At the PBEsol level, PtPdNi2Si2 (space group P4mm) shows a basal-plane resistivity scaling figure of merit (ρ_0λ) of 24.65 10⁻¹⁶ Ω m², a c-axis resistivity–mean free path product of 34.04 10⁻¹⁶ Ω m², a Poisson's ratio from the Hill-averaged bulk and shear moduli of 0.349, a longitudinal wave velocity of the polycrystalline aggregate of 5.528 km/s, a v_t (polycrystal) of 2.665 km/s and a Debye temperature from elastic wave velocities of 384.6 K.
According to PBEsol, Zr4CuAg (space group P4/mmm) has a basal-plane resistivity scaling figure of merit (ρ_0λ) of 15.26 10⁻¹⁶ Ω m², a c-axis resistivity–mean free path product of 22.79 10⁻¹⁶ Ω m², a Poisson's ratio from the Hill-averaged bulk and shear moduli of 0.333, a longitudinal wave velocity of the polycrystalline aggregate of 4.786 km/s, a v_t (polycrystal) of 2.392 km/s and a Debye temperature from elastic wave velocities of 296.2 K.
At the PBEsol level, ScHfNi (space group P4/nmm) shows a basal-plane resistivity scaling figure of merit (ρ_0λ) of 13.40 10⁻¹⁶ Ω m², a c-axis resistivity–mean free path product of 14.39 10⁻¹⁶ Ω m², a Poisson's ratio from the Hill-averaged bulk and shear moduli of 0.333, a longitudinal wave velocity of the polycrystalline aggregate of 4.303 km/s, a v_t (polycrystal) of 2.153 km/s and a Debye temperature from elastic wave velocities of 268.8 K.
At the PBEsol level, BaPt3 (space group R-3m) shows a basal-plane resistivity scaling figure of merit (ρ_0λ) of 8.653 10⁻¹⁶ Ω m², a c-axis resistivity–mean free path product of 150.5 10⁻¹⁶ Ω m² and a Poisson's ratio from the Hill-averaged bulk and shear moduli of 0.322.
According to PBEsol, Zr2InN (space group R-3m) has a basal-plane resistivity scaling figure of merit (ρ_0λ) of 18.10 10⁻¹⁶ Ω m² and a c-axis resistivity–mean free path product of 17.62 10⁻¹⁶ Ω m².
According to PBEsol, Hf2Zr2O (space group P4/mmm) has a basal-plane resistivity scaling figure of merit (ρ_0λ) of 10.71 10⁻¹⁶ Ω m², a c-axis resistivity–mean free path product of 10.46 10⁻¹⁶ Ω m², a Poisson's ratio from the Hill-averaged bulk and shear moduli of 0.277, a longitudinal wave velocity of the polycrystalline aggregate of 4.824 km/s, a v_t (polycrystal) of 2.680 km/s and a Debye temperature from elastic wave velocities of 339.5 K.
According to r2SCAN, YPdGe2 (space group R-3m) has a basal-plane resistivity scaling figure of merit (ρ_0λ) of 20.23 10⁻¹⁶ Ω m² and a c-axis resistivity–mean free path product of 19.02 10⁻¹⁶ Ω m².
At the r2SCAN level, Au (gold) (space group Fm-3m) (+1.5% [111] uniaxial strain, lateral dimensions fixed) shows a basal-plane resistivity scaling figure of merit (ρ_0λ) of 8.510 10⁻¹⁶ Ω m², a c-axis resistivity–mean free path product of 8.584 10⁻¹⁶ Ω m², a total energy per atom referenced to zero strain of 1.451 meV/atom and a uniaxial normal stress (compression negative) of 2.112 GPa.
At the PBEsol level, AlSc3Ru2 (space group P4/mmm) shows a basal-plane resistivity scaling figure of merit (ρ_0λ) of 10.01 10⁻¹⁶ Ω m², a c-axis resistivity–mean free path product of 14.96 10⁻¹⁶ Ω m², a Poisson's ratio from the Hill-averaged bulk and shear moduli of 0.285, a longitudinal wave velocity of the polycrystalline aggregate of 5.809 km/s, a v_t (polycrystal) of 3.188 km/s and a Debye temperature from elastic wave velocities of 411.7 K.
At the PBEsol level, IrPd (space group R-3m) shows a basal-plane resistivity scaling figure of merit (ρ_0λ) of 4.739 10⁻¹⁶ Ω m² and a c-axis resistivity–mean free path product of 4.244 10⁻¹⁶ Ω m².
According to r2SCAN, MgTaPt2 (space group P4/mmm) has a basal-plane resistivity scaling figure of merit (ρ_0λ) of 12.45 10⁻¹⁶ Ω m² and a c-axis resistivity–mean free path product of 11.19 10⁻¹⁶ Ω m².
According to PBEsol, YCuIn3 (space group I4mm) has a basal-plane resistivity scaling figure of merit (ρ_0λ) of 21.73 10⁻¹⁶ Ω m², a c-axis resistivity–mean free path product of 45.67 10⁻¹⁶ Ω m², a Poisson's ratio from the Hill-averaged bulk and shear moduli of 0.301, a longitudinal wave velocity of the polycrystalline aggregate of 4.008 km/s, a v_t (polycrystal) of 2.136 km/s and a Debye temperature from elastic wave velocities of 253.4 K.